Calculated properties

calcium fluoride hydride (110) surface (space group F-43m), 7.7 Å thick by DFT (PBE) -> electron affinity 1.02 eV
CsCNS (space group Pnma), (100) surface, 4.1 Å film by HSE06@PBE -> electron affinity 1.40 eV
CuPt-ordered GaP0.5As0.5 (11-20) surface, 4.0 Å thick by DFT (LDA) -> electron affinity 3.72 eV
ordered PbS0.5Se0.5 (10-10) surface (space group R-3m), 6.1 Å thick by DFT (r2SCAN) -> electron affinity 4.15 eV
ordered In0.5Al0.5N (11-20) surface (space group R3m), 5.0 Å thick by HSE06@PBE -> electron affinity 4.32 eV
SnGe2 (11-20) surface (space group P-3m1), H-terminated 6.4 Å slab by DFT (LDA) -> electron affinity 3.60 eV
thallous chloride (001) surface (space group Fm-3m), 16.3 Å thick by LAK -> electron affinity 2.77 eV
ordered AlP0.6As0.4 (11-20) surface (space group R3m), 3.9 Å thick by DFT (PBEsol) -> electron affinity 3.83 eV